In the lab, YAlO3 (perovskite, Pnma) shows a formation enthalpy of -1813.4 kJ/mol, or -3.7589 eV/atom (298 K). With MACE-MPA-0 (machine-learned potential), we obtain for cubic perovskite YAlO3 (space group Pm-3m) a ΔE$_{f}$ of -3.34 eV atom⁻¹. Calculations on Hf1 Mg2 O6 Ti1 (space group No. 225) with GGA-PBE yield a ΔE$_{f}$ of -2.56 eV atom⁻¹.